Computed values

r²SCAN+D3(BJ) predicts that Hg_Cd (next to 3 S and 1 Te) in MgCd₂STe₂ (space group No. 156) (on 1 of 8 sublattice sites) has a substitutional energy of 1.0 eV. PBEsol predicts that ZrMoO₄ (space group No. 65) has a density of states within about 0.2 eV of the Fermi energy of 0.341 states/eV per atom, a spin polarisation of the electronic states near the Fermi level of 96.46 %, a GH of 86.71 GPa, a VRH-averaged elastic modulus E of 230.7 GPa, a maximum site-projected spin moment of 1.228 μ_B and a Poisson's ratio (Voigt–Reuss–Hill average) of 0.330. PBEsol predicts that Ca2NbN3 (space group C2/c) (remark: without LO-TO splitting) has a highest Γ-point phonon frequency of 749 cm⁻¹. r²SCAN predicts that Cd substituting for Ca in CaMgY2 (space group P4mm) (1 in 8) has a density of states within about 0.4 eV of the Fermi energy of 1.199 states/eV per atom. r²SCAN+rVV10 gives Cr_Mo in NbMoAlC (space group No. 186) (on 1 of 8 sublattice sites) a density of states within about 0.4 eV of the Fermi energy of 0.448 states/eV per atom. r²SCAN predicts that CoAuCu₄Sn₆ (10-10) (space group No. 164) (10.6 Å thick film) has a surface energy γ of 0.9 J m⁻². HISS predicts that Sr5Ca (space group P-62m) has a bulk modulus K of 12 GPa. rev-vdW-DF2 predicts that La₄Sn₃PbO₄ (space group No. 107) (remark: doubtful) has a density of states within about 0.4 eV of the Fermi energy of 0.273 states/eV per atom. PET-MAD-S 1.6 (machine-learned potential) predicts that Cs substituting for Ba in Li2BaCaP2 (space group P-3m1) (1 in 4) has a substitutional energy of 2.4 eV. vdW-DF3-opt2 predicts that SnGe2 (space group Imma) (remark: doubtful: it includes the strain energy of another functional's geometry) has a formation energy from the elements of 0.1 eV atom⁻¹. PBEsol gives O_N in Ti₄InBiN₂ (space group No. 187) (on 1 of 8 sublattice sites) a density of states within about 0.4 eV of the Fermi energy of 0.628 states/eV per atom. OFR2 gives ordered Mg₀.₅Zn₀.₅Se (110) (space group No. 122) (4.1 Å thick film) an IP of 6.1 eV. vdW-DF2 predicts that Pb substituting for Al (13-fold site) in Mn3Al9Si (space group P63/mmc) (1 in 18) (remark: doubtful: the moment doesn't fit the electron count, so bands are partly filled on this k-mesh) has a calculated ε(lowest unoccupied) − ε(highest occupied) of 0.000 eV. r²SCAN gives Mo3Cr (space group P4/mmm) (remark: doubtful) a density of states within about 0.2 eV of the Fermi energy of 0.511 states/eV per atom. PBEsol predicts that Zr3FeCu (space group C2/m) has a density of states within about 0.2 eV of the Fermi energy of 0.969 states/eV per atom. SG4 predicts that Na_Ag in Pd₂AgTe₄ (space group No. 227) (on 1 of 8 sublattice sites) (remark: doubtful) has a substitutional energy of -0.5 eV.